DFT results

formula; symmetry; system; functional; result
pseudobrookite-type Sc2TiO5; -; (011) slab; r2SCAN+rVV10; surface energy 1.21 J/m2
CaPm31N31S; #2; -; DFT-r2SCAN; volume 16.8 Å³/atom
Ta2W9As; #129; -; DFT-PBEsol; net moment 0.00 μB/atom
Cs2NiTe2; Cmmm; -; the study of doping limits (r2SCAN+rVV10, against HSE06's band edges); "p-type doping limit above the valence-band top -0.95 eV; n-type doping limit below the conduction-band bottom 0.49 eV"
cubic antiperovskite PdCu3N; -; -; DFT-r2SCAN; volume 11.5 Å³/atom
Ti3BeGe4Sb2; #129; -; DFT-r2SCAN; net moment 0.00 μB/atom
Mg3Se2I2; #166; -; DFT-r2SCAN; bulk modulus 22 GPa
LaPaTiN3; #44; -; DFT-r2SCAN; bulk modulus 172 GPa